Calculated properties

| formula | space group | system | method | remark | result |
|---|---|---|---|---|---|
| Pna21 ZnSiN2(100) on P63/mmc AgAlO2(11-20), fit 2 | - | - | r2SCAN+rVV10 | - | ideal work of separation 2.27 J/m^2; minimum atom–atom distance between film and substrate 1.68 Å; interface dipole 0.758 eV |
| hexagonal Ta₃Re₃Co₂B | P6̄2m, No. 189 | - | r²SCAN | - | atomic volume 14 Å³/atom |
| LiI(100)/GaSb(110) | - | - | r2SCAN+rVV10 with HSE06 band edges | - | VBO (film relative to the substrate) -1.98 eV; CBO (film relative to the substrate) 2.37 eV |
| KCl(110)/Ag₃PS₄(100) | - | - | r2SCAN+rVV10 with HSE06 band edges | - | VBO (film relative to the substrate) -2.57 eV; CBO (film relative to the substrate) 1.73 eV |
| cubic ZnS(110) covered by Cs(110) | - | - | r2SCAN+rVV10 | - | minimum atom–atom distance between film and substrate 3.29 Å; interface dipole -1.85 eV |
| MgZnBe6O8 | I-4m2 | (100) surface | r²SCAN | - | γ_surf 1.5 J/m^2 |
| Mg₀.₂₅Zn₀.₇₅Se/Al₀.₃₇₅In₀.₆₂₅P heterostructure, (110) orientation, at the in-plane lattice constant of In₀.₉₃₇₅Ga₀.₀₆₂₅P | - | - | HSE06 with spin–orbit coupling | - | VBO (first layer relative to the second layer) -0.546 eV; calculated Eg(first layer) 2.27 eV; calculated Eg(second layer) 1.87 eV |
| AlGaAs₂(100) [zincblende (110)] covered by CuAlSe₂(110) | - | - | r2SCAN+rVV10 | - | ideal work of separation 1.53 J/m^2; minimum atom–atom distance between film and substrate 2.34 Å; interface dipole 0.0940 eV |
| Fm-3m Ac(110) on Fm-3m SrF2(110), fit 2 | - | - | r2SCAN+rVV10 | this method failed a lab check: work of separation | ideal work of separation 1.12 J/m^2 |
| BeS(110) covered by NaCl(110) | - | - | r2SCAN+rVV10 | - | ideal work of separation 0.316 J/m^2; minimum atom–atom distance between film and substrate 2.04 Å; interface dipole -0.772 eV |
| Si(100)/HoN(100) | - | - | r2SCAN+rVV10 with HSE06 band edges | 4f levels left out | VBO (film relative to the substrate) 0.643 eV; CBO (film relative to the substrate) 0.929 eV |
| F-43m BAs(111)B on Cmcm InVO4(010) | - | - | r2SCAN+rVV10 | - | minimum atom–atom distance between film and substrate 1.78 Å |
| monoclinic HfO₂(101̄) covered by CaO(100), lattice match 2 | - | - | r2SCAN+rVV10 | - | ideal work of separation 1.51 J/m^2; minimum atom–atom distance between film and substrate 2.08 Å; interface dipole -2.05 eV |
| TiO₂(100) (P4₂/mnm)/Ba₂ZrO₄(001) | - | - | r2SCAN+rVV10 with HSE06 band edges | - | VBO (film relative to the substrate) -2.21 eV; CBO (film relative to the substrate) -3.45 eV |
| hexagonal LiC₉ | P6/mmm, No. 191 | - | r²SCAN | - | volumetric mass density 2.19 g/cc; formation energy with respect to competing phases 2 meV atom⁻¹; cohesive energy 7.03 eV per atom; electronic density of states at the Fermi level N(EF) 0.15 per eV per atom |
| orthorhombic ErOsIr (013) surface | Imma, No. 74 | - | r²SCAN | - | WF 4.0 eV |
| Ni₃P(110) covered by Sr₂Nb₅O₉(001) | - | - | r2SCAN+rVV10 | - | ideal work of separation 1.56 J/m^2; minimum atom–atom distance between film and substrate 2.03 Å; interfacial contact potential -1.69 eV |
| film of Ni₃S₂(101̄1) on ZnSb₂O₆(100) | - | - | r2SCAN+rVV10 with HSE06 band edges | this method failed a lab check: a barrier's change between two metals on one substrate | n-type barrier height -0.191 eV; p-type barrier height 3.00 eV |
| Fm-3m VN(100) on Fm-3m CaS(100) | - | - | r2SCAN+rVV10 | - | minimum atom–atom distance between film and substrate 2.83 Å; interface dipole 0.827 eV |
| monoclinic PdTi₂Te₄ | C2/m, No. 12 | - | r²SCAN | - | magnetic moment 0.0 μ_B/atom |
| Fm-3m NaI(100) on I23 Bi12GeO20(100) | - | - | r2SCAN+rVV10 with HSE06 band edges | - | VBO (film relative to the substrate) 1.02 eV; CBO (film relative to the substrate) 2.12 eV |
| R-3m PdCoO2(01-15) on P63/mcm Zr5Al3C(0001) | - | - | r2SCAN+rVV10 | - | ideal work of separation 4.54 J/m^2; minimum atom–atom distance between film and substrate 1.72 Å; interfacial contact potential 0.0409 eV |
| Ta(110) covered by CrO₂(100) | - | - | r2SCAN+rVV10 | - | ideal work of separation 4.53 J/m^2; minimum atom–atom distance between film and substrate 1.99 Å; interfacial contact potential 1.56 eV |
| In₂O₃(100)/trigonal SiO₂(101̄1), lattice match 2 | - | - | r2SCAN+rVV10 with HSE06 band edges | - | VBO (film relative to the substrate) 2.46 eV; CBO (film relative to the substrate) -2.80 eV |
| film of tetragonal MoO₂(100) on hexagonal BN(0001) | - | - | r2SCAN+rVV10 with HSE06 band edges | this method failed a lab check: a barrier's change between two metals on one substrate | n-type barrier height 4.84 eV; p-type barrier height 0.672 eV |
| cubic SrZrO₃(100)/CaO₂(001) | - | - | r2SCAN+rVV10 with HSE06 band edges | - | VBO (film relative to the substrate) 0.150 eV; CBO (film relative to the substrate) -0.111 eV |
| SrSnO3/LaInO3 on LaInO3(001) | - | - | a dielectric-dependent hybrid with spin–orbit coupling | this method failed a lab check: barrier for electrons | CBO (second layer relative to the first layer) 1.49 eV |
| AgCl(111)/Bi₂Te₂Se(0001) | - | - | r2SCAN+rVV10 with HSE06 band edges | - | VBO (film relative to the substrate) 0.196 eV; CBO (film relative to the substrate) 2.26 eV |
| FeP₂(101) covered by NaCl(100) | - | - | r2SCAN+rVV10 | - | ideal work of separation 0.336 J/m^2; minimum atom–atom distance between film and substrate 3.08 Å; interface dipole -0.684 eV |
| Si₀.₅₉₃₇₅Ge₀.₂₈₁₂₅Sn₀.₁₂₅/Si heterostructure, (001) orientation, at the in-plane lattice constant of Si₀.₈₇₅Ge₀.₁₂₅ | - | - | HSE06 with spin–orbit coupling | - | CBO (second layer relative to the first layer) -0.144 eV; VBO (first layer relative to the second layer) 0.656 eV; calculated Eg(first layer) 0.535 eV; calculated Eg(second layer) 1.05 eV |
| ZrS3 on CdI2 | - | - | r2SCAN+rVV10 with HSE06 band edges | - | CBO (top layer relative to the bottom layer) -1.07 eV |
| hexagonal ScCuSn | P6₃mc, No. 186 | - | r2SCAN+rVV10 | - | magnetic moment 0.0 μ_B/atom |